Relaxed structures from a DFT study of these cases:
- the reaction Al(Me2amd)2* + F* + H(Me2amd)(g) → Al(Me2amd)3* + HF(g) (Me2amd = N,N'-dimethylacetamidinate) at a top Al atom (originally bonded to 6 F) on α-AlF3(01-12) at its sixfold site
- the reaction Al(Me2amd)3* → Al vacancy + Al(Me2amd)3(g) (Me2amd = N,N'-dimethylacetamidinate) at a top Al atom (originally bonded to 6 F) on α-AlF3(01-12) at its sixfold site
- the reaction Al* + 3 F* → Al vacancy + AlF3(g) at a top Al atom (originally bonded to 6 F) on α-AlF3(01-12) at its sixfold site
- the reaction Al* + 3 F* + 3 H(Me2amd)(g) → Al vacancy + Al(Me2amd)3(g) + 3 HF(g) (Me2amd = N,N'-dimethylacetamidinate) at a top Al atom (originally bonded to 6 F) on α-AlF3(01-12) at its sixfold site
- the vacancy left by removing a top Al atom (originally bonded to 6 F) and 3 F on α-AlF3(01-12) at its sixfold site
- the etch reaction AlF3(s) + 3 H(Me2amd)(g) → Al(Me2amd)3(g) + 3 HF(g) (Me2amd = N,N'-dimethylacetamidinate) of bulk AlF3 (R-3c)
- a top Al atom (originally bonded to 6 F) carrying 2 Me2amd (the surface has 2 F fewer; Me2amd = N,N'-dimethylacetamidinate) on α-AlF3(01-12) at its sixfold site
- a top Al atom (originally bonded to 6 F) carrying 3 Me2amd (the surface has 3 F fewer; Me2amd = N,N'-dimethylacetamidinate) on α-AlF3(01-12) at its sixfold site

They can include metastable forms and reference structures, such as a clean host or a free molecule. Learned potentials proposed many of the starting structures, and made any amorphous part.

A slab (Al48C12F141H27N6), relaxed in r2SCAN+rVV10 with the first 56 atoms held:
234
Lattice="13.872 0 0 0.5614 13.8607 0 0 0 30" pbc="T T F"
F 6.68 0.451 6
F 13.616 0.451 6.001
F 3.353 3.916 6
F 10.285 3.914 6.001
F 6.958 7.379 6.001
F 13.898 7.383 6
F 3.633 10.847 6
F 10.57 10.849 6
F 1.965 0.369 7.363
F 8.901 0.369 7.363
F 3.991 1.794 7.396
F 10.927 1.794 7.397
F 5.574 3.834 7.363
F 12.509 3.834 7.362
F 0.663 5.26 7.395
F 7.6 5.259 7.396
F 2.246 7.3 7.363
F 9.181 7.299 7.362
F 4.272 8.725 7.396
F 11.207 8.725 7.395
F 5.854 10.765 7.363
F 12.791 10.765 7.363
F 0.944 12.19 7.396
F 7.88 12.19 7.396
Al 0.153 0.141 7.579
Al 7.089 0.141 7.579
Al 3.762 3.606 7.579
Al 10.697 3.606 7.58
Al 0.434 7.072 7.579
Al 7.37 7.071 7.579
Al 4.042 10.536 7.579
Al 10.978 10.537 7.579
Al 3.605 0.18 7.966
Al 10.541 0.18 7.967
Al 0.277 3.646 7.966
Al 7.214 3.645 7.967
Al 3.886 7.111 7.966
Al 10.822 7.111 7.965
Al 0.559 10.576 7.966
Al 7.494 10.576 7.966
F 6.93 1.913 8.076
F 13.866 1.913 8.076
F 2.002 3.298 8.083
F 8.938 3.297 8.086
F 3.603 5.378 8.076
F 10.539 5.378 8.075
F 5.611 6.763 8.085
F 12.546 6.763 8.082
F 7.211 8.843 8.075
F 14.147 8.843 8.077
F 2.283 10.227 8.084
F 9.219 10.228 8.083
F 3.883 12.308 8.076
F 10.819 12.308 8.077
F 5.891 13.693 8.084
F 12.827 13.693 8.084
F 4.119 3.346 9.403
F 0.817 6.808 9.414
F 7.744 6.796 9.41
F 11.348 10.221 9.408
F 4.409 10.274 9.424
F 1.107 13.758 9.444
F 11.031 3.359 9.454
F 7.964 13.779 9.505
F 3.361 0.625 9.622
F 10.267 0.596 9.617
F 6.974 4.05 9.623
F 13.863 4.071 9.609
F 10.486 7.506 9.613
F 3.548 7.555 9.607
F 7.177 10.997 9.618
F 14.128 10.997 9.617
F 12.437 0.624 10.841
F 11.536 12.351 10.776
F 2.139 4.114 10.891
F 11.184 5.447 10.929
F 4.261 5.506 10.859
F 5.715 7.542 10.856
F 12.656 7.519 10.853
F 0.956 8.948 10.883
F 7.861 8.93 10.89
F 2.413 11.008 10.904
F 9.33 10.951 10.888
F 4.562 12.425 10.882
F 0.717 2.022 10.978
F 7.618 2.001 11.041
F 5.494 0.61 11.142
Al 3.869 3.756 11.112
F 9.065 4.047 11.118
Al 0.535 7.219 11.119
Al 7.468 7.198 11.11
Al 4.157 10.69 11.138
Al 11.103 10.66 11.118
Al 0.258 0.278 11.199
Al 10.845 3.681 11.212
Al 7.274 0.248 11.318
Al 0.427 3.763 11.336
Al 4 7.233 11.329
Al 10.942 7.186 11.333
Al 10.741 0.213 11.379
Al 3.733 0.296 11.353
Al 7.318 3.733 11.362
Al 0.689 10.682 11.354
Al 7.618 10.667 11.354
F 5.561 3.399 11.491
F 10.445 1.997 11.628
F 3.453 2.068 11.609
F 12.587 3.372 11.562
F 7.057 5.508 11.579
F 14.011 5.531 11.585
F 2.251 6.897 11.618
F 9.178 6.876 11.611
F 10.708 8.945 11.606
F 3.753 8.991 11.619
F 5.856 10.338 11.593
F 12.823 10.307 11.6
F 14.311 12.427 11.628
F 9.547 13.713 11.554
F 2.541 13.81 11.595
F 7.376 12.405 11.68
F 10.788 11.099 12.838
F 3.722 4.259 12.879
F 7.13 7.601 12.86
F 14.077 7.682 12.867
F 3.906 11.158 12.911
F 13.824 0.663 13.002
F 10.806 4.068 12.982
F 11.739 13.736 12.971
F 7.281 0.596 13.147
F 0.834 3.643 13.058
F 7.327 3.561 13.129
F 11.338 6.911 13.051
F 4.386 6.98 13.059
F 7.876 10.349 13.09
F 1.125 10.401 13.076
F 4.517 13.838 13.076
F 4.309 2.174 14.239
F 12.939 10.936 14.305
F 9.279 7.515 14.382
F 2.365 7.631 14.413
F 11.539 8.974 14.425
F 9.215 3.288 14.524
Al 4.021 3.882 14.534
F 0.978 5.664 14.469
Al 7.541 7.289 14.488
Al 0.615 7.381 14.507
F 4.489 9.102 14.461
Al 11.18 10.719 14.475
F 0.998 12.572 14.481
F 2.072 0.63 14.587
F 12.669 4.183 14.648
F 7.81 5.543 14.606
Al 4.234 10.854 14.572
F 8.195 12.392 14.597
Al 0.306 0.466 14.728
Al 10.932 3.774 14.73
F 5.985 11.009 14.706
F 5.598 0.031 14.85
Al 3.874 0.45 14.834
Al 11.061 7.276 14.848
F 11.301 1.983 14.924
F 0.189 2.22 14.884
Al 7.552 3.729 14.914
Al 0.598 3.938 14.883
Al 4.111 7.349 14.88
F 9.534 10.168 14.882
Al 0.758 10.805 14.886
Al 7.362 0.26 14.99
F 5.724 4.088 15.041
F 10.638 5.516 15.039
Al 7.821 10.662 14.951
F 9.142 0.625 15.121
F 2.404 3.514 15.059
F 3.785 5.55 15.07
F 5.901 6.962 15.071
F 12.878 6.962 15.103
F 7.363 8.882 15.134
F 2.584 10.562 15.128
F 7.087 2.058 15.203
F 0.491 8.988 15.161
F 4.088 12.504 15.212
F 11.024 12.062 15.419
Al 10.269 1.315 16.295
F 3.809 1.055 16.411
F 0.544 4.24 16.542
F 10.774 7.603 16.478
F 3.871 7.684 16.505
F 14.321 11.126 16.511
N 13.671 0.433 16.585
F 7.78 10.821 16.623
H 6.274 12.455 16.633
N 10.46 3.461 16.716
H 1.531 1.631 16.753
N 8.174 4.091 16.76
N 7.178 0.054 16.944
H 12.476 2.949 17.034
N 11.417 0.005 17.099
C 9.408 4.218 17.213
H 12.184 4.666 17.196
C 1.048 0.822 17.291
H 6.827 5.674 17.321
H 1.764 0.002 17.366
C 11.76 3.683 17.403
H 6.197 4.031 17.411
H 10.163 12.812 17.397
C 6.569 13.145 17.407
C 13.287 13.774 17.368
C 7.083 4.642 17.581
H 5.718 13.789 17.625
N 9 1.295 17.749
H 11.59 11.886 17.744
H 10.51 5.891 17.843
C 11.151 12.875 17.837
C 7.788 0.737 17.898
H 0.829 1.205 18.287
C 9.73 5.245 18.256
H 6.826 12.539 18.274
H 11.685 3.567 18.484
H 8.885 5.883 18.485
H 13.416 12.017 18.541
H 7.31 4.596 18.644
C 13.692 13.066 18.635
H 10.704 1.827 18.836
H 0.888 13.091 18.799
H 11.06 13.129 18.896
C 9.626 1.771 18.98
H 6.024 0.894 19.112
C 7.103 0.89 19.235
H 10.118 4.818 19.18
H 9.278 2.761 19.292
H 13.175 13.474 19.507
H 7.396 1.813 19.727
H 9.465 1.087 19.814
H 7.35 0.062 19.906

A slab (Al48C12F141H27N6), relaxed in r2SCAN+rVV10 with the first 56 atoms held:
234
Lattice="13.872 0 0 0.5614 13.8607 0 0 0 30" pbc="T T F"
F 6.68 0.451 6
F 13.616 0.451 6.001
F 3.353 3.916 6
F 10.285 3.914 6.001
F 6.958 7.379 6.001
F 13.898 7.383 6
F 3.633 10.847 6
F 10.57 10.849 6
F 1.965 0.369 7.363
F 8.901 0.369 7.363
F 3.991 1.794 7.396
F 10.927 1.794 7.397
F 5.574 3.834 7.363
F 12.509 3.834 7.362
F 0.663 5.26 7.395
F 7.6 5.259 7.396
F 2.246 7.3 7.363
F 9.181 7.299 7.362
F 4.272 8.725 7.396
F 11.207 8.725 7.395
F 5.854 10.765 7.363
F 12.791 10.765 7.363
F 0.944 12.19 7.396
F 7.88 12.19 7.396
Al 0.153 0.141 7.579
Al 7.089 0.141 7.579
Al 3.762 3.606 7.579
Al 10.697 3.606 7.58
Al 0.434 7.072 7.579
Al 7.37 7.071 7.579
Al 4.042 10.536 7.579
Al 10.978 10.537 7.579
Al 3.605 0.18 7.966
Al 10.541 0.18 7.967
Al 0.277 3.646 7.966
Al 7.214 3.645 7.967
Al 3.886 7.111 7.966
Al 10.822 7.111 7.965
Al 0.559 10.576 7.966
Al 7.494 10.576 7.966
F 6.93 1.913 8.076
F 13.866 1.913 8.076
F 2.002 3.298 8.083
F 8.938 3.297 8.086
F 3.603 5.378 8.076
F 10.539 5.378 8.075
F 5.611 6.763 8.085
F 12.546 6.763 8.082
F 7.211 8.843 8.075
F 14.147 8.843 8.077
F 2.283 10.227 8.084
F 9.219 10.228 8.083
F 3.883 12.308 8.076
F 10.819 12.308 8.077
F 5.891 13.693 8.084
F 12.827 13.693 8.084
F 4.122 3.345 9.403
F 0.816 6.808 9.415
F 7.745 6.795 9.409
F 11.347 10.22 9.408
F 4.409 10.274 9.423
F 1.108 13.756 9.443
F 11.033 3.358 9.453
F 7.964 13.779 9.506
F 3.362 0.625 9.622
F 10.266 0.595 9.618
F 6.975 4.052 9.624
F 13.862 4.074 9.608
F 10.487 7.505 9.614
F 3.547 7.555 9.607
F 7.177 11 9.617
F 14.128 10.998 9.616
F 12.436 0.622 10.839
F 11.534 12.349 10.775
F 2.141 4.114 10.887
F 11.185 5.447 10.929
F 4.261 5.507 10.859
F 5.715 7.541 10.854
F 12.656 7.517 10.856
F 0.956 8.948 10.882
F 7.861 8.932 10.882
F 2.413 11.009 10.903
F 9.331 10.952 10.888
F 4.562 12.425 10.881
F 0.718 2.021 10.968
F 7.618 2.001 11.035
F 5.495 0.611 11.143
Al 3.871 3.756 11.111
F 9.067 4.046 11.115
Al 0.535 7.219 11.12
Al 7.469 7.199 11.108
Al 4.157 10.69 11.137
Al 11.103 10.659 11.119
Al 0.258 0.278 11.197
Al 10.846 3.68 11.21
Al 7.274 0.251 11.319
Al 0.43 3.761 11.331
Al 4 7.234 11.329
Al 10.942 7.185 11.336
Al 10.742 0.211 11.379
Al 3.733 0.296 11.353
Al 7.32 3.732 11.363
Al 0.689 10.682 11.354
Al 7.617 10.669 11.352
F 5.563 3.401 11.494
F 10.447 1.996 11.628
F 3.455 2.069 11.609
F 12.59 3.371 11.559
F 7.06 5.509 11.584
F 14.015 5.53 11.587
F 2.251 6.898 11.619
F 9.179 6.878 11.613
F 10.709 8.944 11.607
F 3.754 8.992 11.618
F 5.856 10.34 11.591
F 12.824 10.307 11.599
F 14.312 12.428 11.628
F 9.546 13.715 11.558
F 2.541 13.812 11.596
F 7.377 12.408 11.682
F 10.788 11.093 12.841
F 3.723 4.26 12.878
F 7.132 7.617 12.852
F 14.077 7.686 12.867
F 3.904 11.157 12.91
F 13.823 0.672 12.999
F 10.807 4.067 12.977
F 11.742 13.728 12.969
F 7.337 3.543 13.128
F 0.842 3.626 13.05
F 11.337 6.912 13.057
F 4.383 6.983 13.06
F 1.126 10.403 13.075
F 7.875 10.35 13.086
F 4.519 13.833 13.075
F 7.281 0.609 13.151
F 4.308 2.17 14.23
F 12.936 10.927 14.299
F 0.98 5.662 14.432
F 9.28 7.509 14.396
F 2.367 7.625 14.43
F 9.228 3.274 14.521
Al 4.027 3.876 14.53
F 7.803 5.546 14.544
Al 7.541 7.295 14.478
Al 0.616 7.378 14.505
F 11.534 8.965 14.453
F 4.482 9.102 14.469
Al 11.177 10.711 14.478
F 0.987 12.572 14.476
F 2.069 0.625 14.581
F 12.678 4.175 14.63
Al 4.23 10.856 14.572
F 8.187 12.396 14.591
Al 0.304 0.467 14.725
Al 10.946 3.755 14.721
F 5.982 11.01 14.699
Al 3.872 0.451 14.832
F 5.6 0.05 14.852
F 11.305 1.96 14.895
F 0.2 2.223 14.896
Al 7.576 3.746 14.913
Al 0.608 3.941 14.87
Al 4.113 7.346 14.883
Al 11.062 7.259 14.858
F 9.528 10.168 14.878
Al 7.817 10.667 14.947
Al 0.752 10.806 14.885
Al 7.364 0.266 14.991
F 5.734 4.072 15.034
F 10.645 5.499 15.038
F 9.147 0.608 15.116
F 2.41 3.513 15.054
F 3.798 5.543 15.072
F 5.904 6.962 15.06
F 12.882 6.955 15.11
F 7.361 8.885 15.13
F 2.58 10.57 15.13
F 7.127 2.075 15.239
F 0.492 8.986 15.154
F 4.092 12.506 15.213
F 11.027 12.048 15.431
Al 10.269 1.309 16.288
F 3.799 1.059 16.407
F 0.556 4.276 16.523
F 10.762 7.571 16.492
F 3.889 7.67 16.512
F 14.312 11.129 16.509
N 13.667 0.427 16.581
F 7.773 10.824 16.618
H 6.271 12.453 16.633
N 10.499 3.413 16.705
N 8.263 4.232 16.73
H 1.528 1.622 16.76
N 7.174 0.052 16.941
H 12.521 2.868 16.885
H 6.35 5.103 16.881
N 11.413 0 17.098
C 9.488 4.216 17.224
H 12.242 4.56 17.244
C 1.043 0.81 17.292
C 11.828 3.559 17.361
C 7.299 5.122 17.407
H 7.644 6.16 17.44
H 10.151 12.825 17.406
C 6.562 13.149 17.403
H 2.321 13.849 17.361
C 13.284 13.768 17.364
H 5.71 13.795 17.613
N 8.99 1.303 17.741
H 11.569 11.885 17.746
C 11.141 12.879 17.841
C 7.776 0.747 17.89
H 10.138 6.107 17.878
H 0.824 1.184 18.291
C 9.839 5.153 18.339
H 6.813 12.549 18.277
H 11.808 3.315 18.423
H 7.106 4.799 18.432
H 13.296 12.068 18.644
C 13.695 13.078 18.64
H 0.897 12.99 18.732
H 10.695 1.786 18.847
H 10.673 4.807 18.935
H 11.059 13.136 18.9
C 9.615 1.769 18.978
H 9.001 5.351 18.999
H 6.002 0.937 19.079
C 7.078 0.921 19.219
H 9.298 2.774 19.281
H 13.291 13.596 19.515
H 7.377 1.846 19.703
H 9.423 1.096 19.814
H 7.305 0.097 19.901

A slab (Al48C12F141H27N6), relaxed in r2SCAN+rVV10 with the first 56 atoms held:
234
Lattice="13.872 0 0 0.5614 13.8607 0 0 0 30" pbc="T T F"
F 6.68 0.451 6
F 13.616 0.451 6.001
F 3.353 3.916 6
F 10.285 3.914 6.001
F 6.958 7.379 6.001
F 13.898 7.383 6
F 3.633 10.847 6
F 10.57 10.849 6
F 1.965 0.369 7.363
F 8.901 0.369 7.363
F 3.991 1.794 7.396
F 10.927 1.794 7.397
F 5.574 3.834 7.363
F 12.509 3.834 7.362
F 0.663 5.26 7.395
F 7.6 5.259 7.396
F 2.246 7.3 7.363
F 9.181 7.299 7.362
F 4.272 8.725 7.396
F 11.207 8.725 7.395
F 5.854 10.765 7.363
F 12.791 10.765 7.363
F 0.944 12.19 7.396
F 7.88 12.19 7.396
Al 0.153 0.141 7.579
Al 7.089 0.141 7.579
Al 3.762 3.606 7.579
Al 10.697 3.606 7.58
Al 0.434 7.072 7.579
Al 7.37 7.071 7.579
Al 4.042 10.536 7.579
Al 10.978 10.537 7.579
Al 3.605 0.18 7.966
Al 10.541 0.18 7.967
Al 0.277 3.646 7.966
Al 7.214 3.645 7.967
Al 3.886 7.111 7.966
Al 10.822 7.111 7.965
Al 0.559 10.576 7.966
Al 7.494 10.576 7.966
F 6.93 1.913 8.076
F 13.866 1.913 8.076
F 2.002 3.298 8.083
F 8.938 3.297 8.086
F 3.603 5.378 8.076
F 10.539 5.378 8.075
F 5.611 6.763 8.085
F 12.546 6.763 8.082
F 7.211 8.843 8.075
F 14.147 8.843 8.077
F 2.283 10.227 8.084
F 9.219 10.228 8.083
F 3.883 12.308 8.076
F 10.819 12.308 8.077
F 5.891 13.693 8.084
F 12.827 13.693 8.084
F 4.142 3.341 9.417
F 0.817 6.797 9.405
F 7.745 6.806 9.419
F 11.353 10.232 9.416
F 4.433 10.262 9.409
F 7.996 13.75 9.429
F 11.056 3.373 9.459
F 1.086 13.771 9.495
F 3.319 0.607 9.625
F 10.281 0.614 9.615
F 13.833 4.033 9.618
F 6.91 4.083 9.612
F 3.554 7.542 9.611
F 10.493 7.511 9.62
F 7.179 11.011 9.607
F 14.105 11 9.607
F 2.123 4.067 10.841
F 7.868 8.951 10.845
F 2.418 10.99 10.832
F 11.532 12.374 10.774
F 12.433 0.617 10.948
F 7.594 2.031 10.898
F 4.254 5.493 10.88
F 5.716 7.542 10.869
F 12.656 7.527 10.851
F 0.957 8.941 10.854
F 9.355 10.987 10.898
F 4.572 12.42 10.881
F 5.474 0.614 10.976
F 9.067 4.082 10.952
F 11.184 5.472 10.986
F 0.679 1.997 11.056
Al 3.866 3.745 11.127
Al 0.537 7.209 11.103
Al 7.473 7.222 11.126
Al 4.165 10.681 11.109
Al 11.12 10.686 11.127
Al 7.239 0.278 11.173
Al 10.812 3.71 11.219
Al 0.266 0.257 11.3
Al 0.409 3.749 11.345
Al 7.339 3.762 11.34
Al 4.006 7.219 11.339
Al 0.705 10.67 11.318
Al 7.632 10.682 11.327
Al 10.711 0.237 11.369
Al 3.744 0.289 11.363
Al 10.942 7.216 11.35
F 9.499 13.762 11.523
F 10.418 2.019 11.625
F 3.485 2.053 11.622
F 5.578 3.443 11.596
F 12.544 3.419 11.624
F 7.075 5.537 11.593
F 14.024 5.526 11.576
F 2.252 6.899 11.616
F 9.185 6.919 11.632
F 3.764 8.982 11.612
F 10.714 8.985 11.622
F 5.87 10.349 11.598
F 12.836 10.312 11.609
F 7.366 12.431 11.609
F 14.324 12.394 11.636
F 2.573 13.793 11.657
F 14.076 7.693 12.836
F 3.84 11.151 12.843
F 7.099 0.733 12.942
F 3.547 4.213 12.869
F 7.142 7.702 12.867
F 10.862 11.188 12.884
F 0.857 3.604 13.043
F 10.568 4.068 13.021
F 7.995 10.325 13.028
F 1.172 10.408 13.037
F 11.6 13.724 12.979
F 4.118 0.039 13.099
F 13.873 0.499 13.135
F 7.677 3.559 13.053
F 4.386 6.939 13.07
F 11.34 6.97 13.08
F 8.119 12.504 14.193
F 12.649 4.349 14.264
F 11.607 9.102 14.312
F 13.054 11.124 14.273
F 5.667 4.207 14.409
F 0.973 5.67 14.433
F 2.373 7.644 14.404
F 9.322 7.703 14.404
F 4.568 9.075 14.374
F 6.007 11.04 14.415
F 2.149 0.714 14.533
F 4.259 2.178 14.546
Al 3.939 3.913 14.518
F 7.868 5.685 14.451
Al 0.633 7.369 14.46
Al 7.573 7.408 14.508
Al 4.28 10.807 14.463
Al 11.294 10.796 14.507
Al 7.292 0.38 14.656
F 1.296 12.521 14.664
Al 0.463 3.931 14.823
Al 10.92 4.09 14.767
Al 0.875 10.802 14.829
Al 7.807 10.841 14.816
Al 3.885 0.388 14.917
H 11.529 1.351 14.934
F 13.884 2.2 14.858
Al 7.447 3.88 14.872
Al 4.144 7.349 14.884
Al 11.089 7.445 14.866
F 9.606 10.537 14.949
Al 0.416 0.44 14.956
F 7.035 2.13 14.988
F 9.221 3.568 14.991
F 0.466 9.031 15.043
F 5.65 0.013 15.077
F 2.304 3.584 15.083
F 3.788 5.571 15.148
F 5.938 7.071 15.113
F 12.9 7.055 15.111
F 2.65 10.409 15.052
F 4.087 12.419 15.107
F 10.658 5.75 15.194
F 7.447 9.041 15.151
H 11.366 13.656 15.2
F 8.588 0.328 15.686
C 11.351 0.584 15.685
F 11.538 11.627 16
N 12.646 0.059 16.188
F 11.397 3.337 16.164
F 10.889 7.997 16.442
F 7.594 11.284 16.419
H 10.732 0.996 16.474
F 0.26 4.275 16.456
F 7.17 4.28 16.474
F 3.814 7.819 16.468
F 3.757 0.617 16.57
N 0.59 11.071 16.773
N 0.707 0.871 16.921
H 2.285 12.35 16.953
C 13.303 0.886 17.129
H 2.203 2.304 17.13
H 1.704 8.648 17.293
Al 12.775 12.211 17.32
H 2.612 10.666 17.39
C 1.875 11.468 17.437
C 13.895 9.992 17.518
H 9.454 12.421 17.463
H 14.002 7.872 17.627
C 1.6 1.656 17.759
H 12.721 2.778 17.816
C 0.764 8.737 17.837
N 12.723 10.303 17.921
C 12.609 1.738 18.131
H 11.55 1.514 18.19
H 2.293 1.001 18.283
H 8.892 0.012 18.445
H 10.844 9.556 18.361
C 9.832 12.848 18.388
N 11.279 12.803 18.381
H 1.051 2.276 18.463
H 1.694 11.703 18.482
H 12.152 8.431 18.737
C 11.863 9.48 18.737
H 0.991 8.702 18.906
H 13.069 1.62 19.11
N 13.328 12.818 19.138
H 9.408 12.27 19.216
C 12.042 13.02 19.437
H 1.366 13.523 19.6
H 11.885 9.87 19.759
C 14.375 13.074 20.095
H 0.851 12.158 20.591
H 10.459 13.398 20.824
C 11.543 13.455 20.775
H 14.058 13.766 20.879
H 11.275 0.632 20.959
H 11.974 12.85 21.573

A slab (Al48C12F141H27N6), relaxed in r2SCAN+rVV10 with the first 56 atoms held:
234
Lattice="13.872 0 0 0.5614 13.8607 0 0 0 30" pbc="T T F"
F 6.68 0.451 6
F 13.616 0.451 6.001
F 3.353 3.916 6
F 10.285 3.914 6.001
F 6.958 7.379 6.001
F 13.898 7.383 6
F 3.633 10.847 6
F 10.57 10.849 6
F 1.965 0.369 7.363
F 8.901 0.369 7.363
F 3.991 1.794 7.396
F 10.927 1.794 7.397
F 5.574 3.834 7.363
F 12.509 3.834 7.362
F 0.663 5.26 7.395
F 7.6 5.259 7.396
F 2.246 7.3 7.363
F 9.181 7.299 7.362
F 4.272 8.725 7.396
F 11.207 8.725 7.395
F 5.854 10.765 7.363
F 12.791 10.765 7.363
F 0.944 12.19 7.396
F 7.88 12.19 7.396
Al 0.153 0.141 7.579
Al 7.089 0.141 7.579
Al 3.762 3.606 7.579
Al 10.697 3.606 7.58
Al 0.434 7.072 7.579
Al 7.37 7.071 7.579
Al 4.042 10.536 7.579
Al 10.978 10.537 7.579
Al 3.605 0.18 7.966
Al 10.541 0.18 7.967
Al 0.277 3.646 7.966
Al 7.214 3.645 7.967
Al 3.886 7.111 7.966
Al 10.822 7.111 7.965
Al 0.559 10.576 7.966
Al 7.494 10.576 7.966
F 6.93 1.913 8.076
F 13.866 1.913 8.076
F 2.002 3.298 8.083
F 8.938 3.297 8.086
F 3.603 5.378 8.076
F 10.539 5.378 8.075
F 5.611 6.763 8.085
F 12.546 6.763 8.082
F 7.211 8.843 8.075
F 14.147 8.843 8.077
F 2.283 10.227 8.084
F 9.219 10.228 8.083
F 3.883 12.308 8.076
F 10.819 12.308 8.077
F 5.891 13.693 8.084
F 12.827 13.693 8.084
F 4.149 3.343 9.416
F 11.068 3.357 9.437
F 0.821 6.807 9.41
F 7.745 6.805 9.42
F 11.344 10.238 9.434
F 4.425 10.266 9.415
F 8.018 13.734 9.415
F 1.099 13.759 9.469
F 3.29 0.608 9.618
F 10.267 0.582 9.627
F 6.904 4.088 9.611
F 13.83 4.059 9.609
F 3.562 7.545 9.614
F 10.504 7.514 9.623
F 7.182 11.009 9.608
F 14.11 11.001 9.612
F 2.134 4.08 10.821
F 11.504 12.368 10.823
F 5.453 0.6 10.887
F 12.433 0.618 10.9
F 7.593 2.03 10.858
F 9.067 4.072 10.919
F 4.266 5.5 10.886
F 11.194 5.463 10.943
F 5.725 7.541 10.883
F 12.663 7.526 10.869
F 7.869 8.949 10.853
F 0.961 8.952 10.868
F 2.412 10.997 10.858
F 9.353 10.977 10.927
F 4.557 12.422 10.884
F 0.685 2.009 10.995
Al 7.227 0.281 11.134
Al 3.874 3.752 11.124
Al 0.545 7.218 11.109
Al 7.483 7.214 11.129
Al 4.159 10.685 11.117
Al 0.263 0.271 11.237
Al 10.817 3.702 11.179
Al 11.114 10.674 11.161
Al 0.419 3.76 11.322
Al 7.347 3.751 11.34
Al 4.013 7.226 11.343
Al 0.696 10.683 11.333
Al 7.626 10.683 11.33
Al 10.715 0.235 11.412
Al 3.743 0.295 11.351
Al 10.952 7.196 11.357
F 10.432 2.019 11.61
F 3.49 2.058 11.618
F 5.584 3.44 11.598
F 12.553 3.421 11.608
F 7.089 5.525 11.604
F 14.033 5.533 11.578
F 2.259 6.906 11.624
F 9.195 6.903 11.629
F 3.765 8.989 11.618
F 10.723 8.961 11.645
F 12.835 10.316 11.619
F 5.864 10.355 11.597
F 7.368 12.437 11.601
F 14.325 12.419 11.631
F 9.482 13.799 11.585
F 2.565 13.813 11.652
F 6.909 0.766 12.85
F 14.096 7.71 12.846
F 3.555 4.224 12.866
F 7.174 7.698 12.868
F 10.869 11.132 12.94
F 3.841 11.162 12.86
F 0.904 3.6 13.005
F 10.537 4.084 12.951
F 7.968 10.353 13.036
F 11.721 13.742 12.996
F 4.111 0.039 13.097
F 13.887 0.587 13.073
F 7.688 3.501 13.057
F 11.342 6.886 13.09
F 4.381 6.966 13.082
F 1.123 10.435 13.067
F 12.688 4.339 14.199
F 11.571 8.991 14.343
F 8.123 12.515 14.294
F 5.682 4.171 14.418
F 7.847 5.642 14.4
F 1.026 5.685 14.356
F 4.537 9.098 14.425
F 6 11.035 14.426
F 12.98 11.106 14.352
Al 7.375 0.443 14.489
F 4.245 2.175 14.482
Al 3.952 3.917 14.515
Al 0.654 7.381 14.468
Al 7.593 7.369 14.506
F 9.347 7.574 14.465
F 2.39 7.67 14.491
Al 4.268 10.833 14.485
F 2.171 0.642 14.646
Al 10.961 3.911 14.637
Al 11.261 10.679 14.574
F 1.11 12.56 14.602
F 9.01 0.632 14.661
Al 0.425 0.488 14.814
Al 0.499 3.976 14.774
Al 7.781 10.824 14.833
Al 3.973 0.404 14.93
F 0.171 2.236 14.855
Al 7.467 3.869 14.885
Al 4.174 7.348 14.903
Al 11.119 7.301 14.902
F 9.555 10.493 14.941
Al 0.814 10.822 14.875
F 5.738 0.055 15.048
F 9.239 3.613 15.037
F 7.062 2.114 15.081
F 2.324 3.616 15.106
F 3.815 5.574 15.14
F 12.947 7.008 15.13
F 5.959 7.053 15.095
F 0.453 9.038 15.058
F 7.464 9.009 15.127
F 2.619 10.501 15.065
F 10.798 5.56 15.242
F 4.146 12.448 15.154
F 11.46 2.557 15.455
F 11.489 11.131 16.225
F 0.199 4.367 16.387
F 7.179 4.31 16.478
F 3.93 7.775 16.511
F 10.892 7.823 16.482
F 7.574 11.219 16.451
F 3.876 0.726 16.575
H 10.115 0.993 16.562
N 13.889 0.496 16.686
N 0.61 11.042 16.839
H 2.175 12.487 16.828
H 10.248 13.164 16.77
N 12.299 13.559 16.937
C 10.331 0.098 17.138
H 2.039 0.911 17.133
H 2.19 8.807 17.125
C 12.645 0.637 17.179
H 1.001 2.335 17.233
C 1.052 1.26 17.417
C 1.846 11.647 17.426
C 14.197 9.835 17.544
H 2.659 10.921 17.475
Al 12.58 11.751 17.634
H 0.851 7.782 17.693
H 12.903 2.696 17.767
C 1.327 8.762 17.783
H 11.283 2.052 18.043
N 13.002 9.837 17.991
H 9.332 11.048 18.046
C 12.339 1.814 18.06
H 10.089 0.259 18.193
H 12.697 7.784 18.397
H 1.647 12.008 18.432
H 0.948 1.099 18.492
H 11.339 8.855 18.729
H 1.695 8.822 18.812
C 12.42 8.769 18.773
N 11.109 11.692 18.899
C 9.695 11.427 19
H 12.609 1.553 19.09
H 9.114 12.329 19.225
N 13.124 12.316 19.482
H 12.746 8.861 19.813
H 9.465 10.676 19.764
C 11.873 12.1 19.897
H 0.998 13.384 19.886
C 14.157 12.733 20.395
H 0.855 11.887 20.804
H 13.759 13.299 21.242
C 11.404 12.302 21.302
H 10.378 11.965 21.424
H 11.452 13.36 21.569
H 12.042 11.763 22.005
